RPBE//rev-vdW-DF2 gives the reaction SiHCl3* → SiHCl2* + Cl* on Si-terminated tetragonal MoSi2(112) precovered with 1.8 C6H6 per nm² (1.65 nm² cell) (remark: a lower path may have been missed; the saddle is mainly another motion than the bond's breaking) an energy of the transition state relative to the gas-phase reactant of 0.93 eV.

r2SCAN+rVV10//rev-vdW-DF2 gives the reaction IrCp(CO)2* → IrCp(CO)* + CO* on Ir(211) precovered with 7.7 O per nm² (1.82 nm² cell) (remark: the same calculation in rev-vdW-DF2 missed its lab check on clean surfaces' barriers) an energy of the transition state relative to the gas-phase reactant of -2.84 eV and an energy of the transition state less that on the clean surface, both relative to the gas of 2.61 eV.

RPBE//rev-vdW-DF2 gives cleavage of SiH2I2* into SiHI2* + H* on a NiSi2(111) slab terminated by Si and pre-covered by 1.7 PF3 per nm² (surface cell area 1.15 nm²) (remark: any barrier to entering the layer is left out) an energy of the transition state relative to the gas-phase reactant of 0.96 eV.

RPBE//rev-vdW-DF2 predicts that the transfer of one iodine atom from AlI3* to the surface, leaving AlI2*, on CoAl(110) (Al/Co-terminated, 3.3 preadsorbed PF3/nm²) (surface cell area 0.91 nm²) (remark: the layer rearranges into a higher form than its reference, and a lower one may exist) has an energy of the transition state relative to the gas-phase reactant of 0.61 eV and an energy of the transition state less that on the clean surface, both relative to the gas of 2.59 eV.